Simulation summary

Formula	Space group	Functional	Result	lab value
LiMg₂AlTe₄	I4̄, tetragonal	DFT-r2SCAN	shear modulus μ 14 GPa; E 38 GPa	-
LaNi₄Rh (110) surface	Cmmm, orthorhombic	DFT-r2SCAN	surface formation energy 1.9 J/m²	-
palladium ditelluride (PdTe₂)	P3̄m1, trigonal	r2SCAN+D4	formation energy -0.4 eV atom⁻¹	formation enthalpy = -75.75 kJ/mol, or -0.2617 eV/atom (298.15 K, solution calorimetry)
GaAl₄P₅	Cmc2₁, orthorhombic	G0W0 from r2SCAN (with r2SCAN's spin-orbit coupling added)	calculated direct QP gap (G₀W₀+SOC) 3.11 eV; lowest direct bandgap relative to the fundamental bandgap (one-shot GW with spin-orbit interaction) 0.34 eV	-